Calculated properties

| Crystal | Space group | Case | Method | Remark | Formation energy E_f [eV] |
|---|---|---|---|---|---|
| HfMoSi4 | P4/mmm, no. 123 | neutral molybdenum-site vacancy (VMo), 24 atoms per supercell, pure elements as reference | DFT-LDA | doubtful: it includes the strain energy of another functional's geometry | 4.4 |
| LiFeW2O8 | C2/c | neutral W vacancy, 48-atom cell, from the pure elements | r²SCAN | not the ground state | 14.5 |
| YPd5Ga | P4/mmm, no. 123 | neutral yttrium-site vacancy (VY), 28 atoms per supercell, pure elements as reference | optPBE-vdW | - | 5.4 |
| Sn3Si2 | Imma | neutral Si vacancy (site 2 of 2), 30-atom cell, Sn-rich | GGA-PBEsol | - | 1.9 |
| V2Al3 | C2/m | neutral V vacancy, 30-atom cell, V-rich | HSE | doubtful: it includes the strain energy of another functional's geometry | 2.5 |
| In4AsSb3 | P-1, no. 2 | neutral antimony antisite on the arsenic site (SbAs), 32 atoms per supercell, pure elements as reference | GGA-PBEsol | - | 0.2 |
| Ca3Mg4Ge4 | C2/m, no. 12 | neutral calcium-site vacancy (VCa) (13-fold site), 33 atoms per supercell, pure elements as reference | MS0 | doubtful: it includes the strain energy of another functional's geometry | 1.9 |
| CaMg8Al4 | C2/m, no. 12 | neutral magnesium-site vacancy (VMg) (14-fold site), 26 atoms per supercell, pure elements as reference | TM | doubtful: it includes the strain energy of another functional's geometry | 1.2 |
| YScCSe | P6_3mc, no. 186 | neutral selenium-site vacancy (VSe), 32 atoms per supercell, pure elements as reference | MS1 | doubtful: it includes the strain energy of another functional's geometry | 3.9 |
| Ga5AlP5Sb | Pmm2, no. 25 | neutral phosphorus-site vacancy (VP) (site 4 of 5), 24 atoms per supercell, pure elements as reference | r²SCAN+D4 | - | 3.1 |
| In2Ga2P3As | Fmm2 | neutral As vacancy, 32-atom cell, from the pure elements | MACE-MPA-0+D3(BJ) (machine-learned potential) | - | 2.1 |
| Pt2Cu5Ge | Pbam, no. 55 | neutral copper antisite on the platinum site (CuPt), 32 atoms per supercell, pure elements as reference | OFR2 | doubtful: it includes the strain energy of another functional's geometry | 0.9 |